DFT results

| formula | case | theory | remark | result |
|---|---|---|---|---|
| the reaction C2H4* → 2 CH2* on Mo(111) | - | optB88-vdW//rev-vdW-DF2 | the same calculation in rev-vdW-DF2 missed its lab check | reaction barrier measured from the adsorbed reactant 1.00 eV; E_TS − E(gas-phase reactant) -0.48 eV |
| ring-opening reaction of cyclo[C(CC)CCCCHCH]* to adsorbed CCHCHC(CC)CC over Ru(10-11) | - | RPBE//rev-vdW-DF2 | - | reaction barrier measured from the adsorbed reactant 0.81 eV |
| CHCHC* → CCHC* + H* on Rh(111) precovered with 4.0 I/nm² | slab area 1.01 × 10⁻¹⁴ cm² per cell | optB88-vdW//rev-vdW-DF2 | the same calculation in rev-vdW-DF2 missed its lab check on clean surfaces' barriers | reaction barrier measured from the adsorbed reactant 0.92 eV; reverse activation energy relative to the separately adsorbed products 0.48 eV; transition-state destabilisation relative to the clean surface, both energies referenced to the gas (positive = less stable) 0.65 eV |
| oxygen transfer to the surface (MoO2* → MoO* + O*) on tetragonal MoSi2(112) with Si termination and an initial O adatom density of 12.1 nm⁻² | slab area 1.24 × 10⁻¹⁴ cm² per cell | r²SCAN+rVV10//rev-vdW-DF2 | the same calculation in rev-vdW-DF2 missed its lab check on clean surfaces' barriers; the surface itself rearranges; the layer rearranges into a higher form than its reference, and a lower one may exist; the layer has a lower arrangement that the search missed; may include a further rebuilding of the surface | reaction barrier measured from the adsorbed reactant 1.09 eV |
| reaction Ti(CH3CH(CH3)O)(CH3C(CH3)O)* → Ti(CH3CH(CH3)O)* + CH3C(CH3)O* on Si/Ti-terminated C54-TiSi2(131) (axes a < b < c) | - | optB88-vdW//rev-vdW-DF2 | the same calculation in rev-vdW-DF2 missed its lab check; the saddle has no imaginary mode on a rigid slab; the barrier may be too low, as DFT didn't follow the whole path | reaction barrier measured from the adsorbed reactant 1.87 eV |
| dissociation of adsorbed cyclo[CCCH2CH2CH(O)CHCH2CH2] into cyclo[CCCH2CH2CCH(O)CH2CH2]* and H* on Ir(211) | - | optB88-vdW//rev-vdW-DF2 | the same calculation in rev-vdW-DF2 missed its lab check | reaction barrier measured from the adsorbed reactant 0.99 eV |